* Ba2Pt2Sn (Immm): DFT-r2SCAN computed SOC-corrected band gap 0.00 eV
* TbHoSi2O7 (C2): r²SCAN shifted to the HSE06 gap long-wavelength limit of the optical refractive index n∞ 1.71, ion-clamped dielectric constant 2.94, 589 nm refractive index 1.73, long-wavelength birefringence 0.054, birefringence Δn at 589 nm 0.057, Abbe's number 65
* Cs3Sm2TbTe6 (C2/m): r²SCAN+rVV10 effective electron mass in the b direction 0.41 m_e, me*[100] 0.41 m_e, electron effective mass perpendicular to the ab plane 0.62 m_e
* In15Sn4Bi (P4/mmm): DFT-r2SCAN computed energy gap 0.00 eV
* Y6GeTe5 (C2/m): r²SCAN+rVV10 plasma energy 3.49 eV, √⟨v_F²⟩ 5.41 ×10⁵ m/s, ρ·λ 22.8 ×10⁻¹⁶ Ω m², lowest plasma frequency ωp 3.32 eV, largest principal value of ωp 3.58 eV, resistivity × MFP along the best axis 21.4 ×10⁻¹⁶ Ω m²
* Y6As3P2Se (C2/m): DFT-r2SCAN ΔEf -1.92 eV per atom
* RbNaZn2Sb2 (P-3m1): r²SCAN+rVV10 magnitude of CQ(Na) 0.111 MHz, frequency of the uppermost Na NQR line 0.056 MHz, EFG tensor eigenvalue Vzz for Zn 11.1 ×10²¹ V/m², EFG asymmetry parameter η at the Zn site 0.00, magnitude of CQ(Zn) 32.6 MHz, frequency of the uppermost Zn NQR line 9.78 MHz
* V12Co3Ni (Pmmm): DFT-r2SCAN optical dielectric constant (real part, 633 nm) -13, imaginary dielectric function ε2(633 nm) 42
* Ca11GaP9 (Iba2): DFT-r2SCAN m*_DOS (electrons) 4.6 m_e, effective density of states at the conduction band edge at 300 K 2.5e+20 per cm³, energy of the next conduction band above the lowest one 0.00 eV, mh* 0.52 m_e, valence band DOS mass 0.54 m_e, NV (300 K) 1e+19 per cm³
* TlRaIO6 (P312): DFT-r2SCAN magnitude of CQ(I) 21.7 MHz, frequency of the uppermost I NQR line 6.52 MHz, EFG tensor eigenvalue Vzz for O 13.8 ×10²¹ V/m², EFG asymmetry parameter η at the O site 0.50, magnitude of CQ(O) 8.56 MHz, frequency of the uppermost O NQR line 2.46 MHz
* Rh4PdPt4 (I4/mmm): DFT-r2SCAN interband contribution to ε2 at 3 eV 14, interband contribution to ε2 at 5 eV 4.4
* Sc3Fe (Cmcm): DFT-r2SCAN plasma energy 1.45 eV, √⟨v_F²⟩ 1.52 ×10⁵ m/s, ρ·λ 39.4 ×10⁻¹⁶ Ω m², lowest plasma frequency ωp 1.27 eV, largest principal value of ωp 1.67 eV, resistivity × MFP along the best axis 30.5 ×10⁻¹⁶ Ω m²
* CuCrTiS4 (P2): DFT-r2SCAN energy above the ground-state hull 88 meV per atom, cohesive energy 4.47 eV per atom, ρ_calc 4.00 g/cm^3; vs lab value: CuCrTiS4 (spinel, Fd-3m): density = 3.93 g/cm³ (X-ray density)
* ScZrSe3 (P-6c2): DFT-r2SCAN minimum Sc–Se interatomic distance 2.71 Å, minimum Zr–Se interatomic distance 2.73 Å
* Cs2CePr2Se6 (C2/m): DFT-HSE06 (remark: 4f levels left out) computed energy gap 2.14 eV
* GaSn5 (Cmmm): DFT-r2SCAN DOS(EF) (with SOC) 0.52 per eV per atom
* Y2CrPt4Ge3 (P-4m2): DFT-r2SCAN ΔEf -0.89 eV per atom
* Sc4NiRh2Ag (R-3m): DFT-r2SCAN C11 179 GPa, C12 100 GPa, C13 92.2 GPa, C33 179 GPa, C44 39.8 GPa, C14 -6.5 GPa
* Mg15In4Al (P4/mmm): DFT-r2SCAN interband contribution to ε2 at 0.5 eV 61, interband contribution to ε2 at 0.75 eV 24, interband contribution to ε2 at 1 eV 57, interband contribution to ε2 at 1.25 eV 66, interband contribution to ε2 at 1.5 eV 29, interband contribution to ε2 at 2 eV 15
* Al5Sb3Se3 (Pmm2): r²SCAN+rVV10 C11 91.5 GPa, C12 11.7 GPa, C13 25.2 GPa, C22 91.2 GPa, C23 27.6 GPa, C33 55.4 GPa
* LiMgMoF6 (P-31c): DFT-HSE06 computed direct gap Eg^dir 4.64 eV
* C3H10Br3NSn (P2_1): r²SCAN + SOC VB spin splitting 19 meV, linear spin-splitting coefficient for holes 0.24 eV Å, conduction-band spin splitting 130 meV, spin-splitting parameter α of the conduction band 1.0 eV Å
* SrMg2CoH8 (P-3m1): DFT-r2SCAN EFG tensor eigenvalue Vzz for Sr -0.52 ×10²¹ V/m², EFG asymmetry parameter η at the Sr site 0.00, magnitude of CQ(Sr) 3.81 MHz, frequency of the uppermost Sr NQR line 0.636 MHz, EFG tensor eigenvalue Vzz for Mg -0.89 ×10²¹ V/m², EFG asymmetry parameter η at the Mg site 0.00
* Ba6AuZn5 (Cmmm): DFT-r2SCAN C11 45.6 GPa, C12 13.0 GPa, C13 16.7 GPa, C22 44.9 GPa, C23 16.5 GPa, C33 40.6 GPa